formula & space group & case & method & remark & result \\
\hline
Ge$_5$Si(0 1 0) & P2$_1$/m, No. 11 & slab thickness 4.0 Å, H-passivated & HSE & - & distance between the slab's top and bottom atomic planes, not counting H 1.954 Å; minimum interatomic distance excluding H atoms 2.382 Å \\
La$_3$MgY$_2$ & P4/mmm, No. 123 & - & TASK & - & near-Fermi-level density of states (DOS, window half-width ≈ 0.2 eV) 1.213 states/eV per atom \\
C$_2$Ge$_2$Nb$_3$Ti & P3m1, No. 156 & neutral Ti self-interstitial, 32-atom cell, chemical potentials of the pure elements & HSE & doubtful: it includes the strain energy of another functional's geometry & E$_{form}$ 1.62 eV \\
AuCo$_2$Se$_4$ & I4$_1$/amd, No. 141 & neutral Co-site vacancy, cell size N$_{atoms}$ = 28 & r2SCAN+rVV10 & - & near-Fermi-level density of states (DOS, window half-width ≈ 0.4 eV) 0.495 states/eV per atom \\
C$_4$Nb$_3$Ti$_5$ & Cm, No. 8 & neutral B in an interstitial position, cell size N$_{atoms}$ = 24 & r²SCAN & - & largest displacement magnitude among host-lattice atoms 0.056 Å \\
Al$_4$Ca$_2$PdPt$_3$ & P$\bar{4}$m2, No. 115 & neutral Pt-site vacancy (4-fold site), cell size N$_{atoms}$ = 40 & r2SCAN+D3(BJ) & - & near-Fermi-level density of states (DOS, window half-width ≈ 0.4 eV) 0.434 states/eV per atom \\
AlB2-type B$_2$V(10$\bar{1}$1) & P6/mmm, No. 191 & 7.8 Å thick film & SevenNet-0 (machine-learned potential) & - & surface formation energy 1.94 J/m² \\
Co$_6$Ge$_6$Ta(10$\bar{1}$1) & P6/mmm, No. 191 & 7.5 Å thick film & GGA-PBEsol & - & near-Fermi-level density of states (DOS, window half-width ≈ 0.2 eV) 0.750 states/eV per atom \\
HfNiY(1 0 0) & P4/nmm, No. 129 & 13.3 Å thick film & r2SCAN+rVV10 & - & vacuum work function 3.35 eV \\
Co$_4$FePt(10$\bar{1}$0) & P6/mmm, No. 191 & 13.8 Å thick film & BEEF-vdW & - & near-Fermi-level density of states (DOS, window half-width ≈ 0.2 eV) 0.881 states/eV per atom; spin polarisation near the Fermi level -67.03 %; highest spin moment of any atom 2.703 μ_B \\
NiRhY$_4$(0 0 1) & C2/c, No. 15 & 7.6 Å thick film & r2SCAN+rVV10 & - & vacuum work function 3.32 eV \\
InNOZn(0 1 0) & Pmc2$_1$, No. 26 & 5.8 Å thick film & optB88-vdW & doubtful: the cells may differ in a second way, such as a distortion that only some of them made, so their differences needn't come from the stated change & E$_{vac}$ − E$_{VBM}$ 5.58 eV \\